Q: What does r²SCAN+rVV10 give for one adsorbed Cu atom at a B-type step (triangular microfacet) of Cu(111) with an alternating Cu–Zn step edge (remark: the added element's arrangement is assumed)?
A: The nearest-neighbour distance to Cu at the foot of the step is 2.36 Å, the Bader charge at the step's foot is -0.01 e and the absolute value of the Hirshfeld magnetic moment at the step's foot is 0.00 μB.

Q: What does RPBE give for a single Cu adatom on a pseudomorphic Cu monolayer on Co(0001) (remark: the added element's arrangement is assumed)?
A: The shortest interatomic distance to Cu at the equilibrium adsorption site (lowest in energy) is 2.42 Å, the elevation above the unadsorbed surface's outermost atom at the energetically lowest site is 1.92 Å, the net Bader charge at the lowest-energy adsorption site is 0.05 e, the magnitude of the adatom's Hirshfeld magnetic moment (spin only) at the lowest-energy site is 0.01 μB and the hcp-site energy referenced to the fcc site is 0.011 eV.

Task: estimate the r²SCAN+rVV10 result for a single Cu adatom on a pseudomorphic Cu monolayer on W(110) (remark: the added element's arrangement is assumed).
Answer: shortest interatomic distance to Cu at the equilibrium adsorption site (lowest in energy) 2.30 Å, elevation above the unadsorbed surface's outermost atom at the energetically lowest site 1.48 Å, net Bader charge at the lowest-energy adsorption site -0.08 e and magnitude of the adatom's Hirshfeld magnetic moment (spin only) at the lowest-energy site 0.00 μB